Calculated properties

Compound & System & Method & Remark & γ_surf (mean of both faces, relative to the crystal and free HF and H2O at 0 K) [J/m^2] & Total energy referenced to the monoclinic (P21/c) bulk crystal and isolated HF and H2O at T = 0 K [meV per cation] & Energy of the parent bulk crystal relative to the bulk monoclinic (P21/c) phase [meV per cation] & Energy change relative to the clean slab per surface charge pair added, with HF uptake and H2O release (negative if favourable) [eV] & E_vac at the face with positive polarisation charge referenced to E_vac at the face with negative polarisation charge [eV] \\
\hline
a free-standing (011) film of 6 cation layers cut from polar orthorhombic (Pca21) HfO2 & polar axis c, with 1 × (F⁻ added on the positive face and O replaced by F on the negative face) per 37 Å² cell & PBEsol on r2SCAN+rVV10 geometries & not checked against measurements & 0.96 & 430.0 & 60.0 & -4.087 & 1.83 \\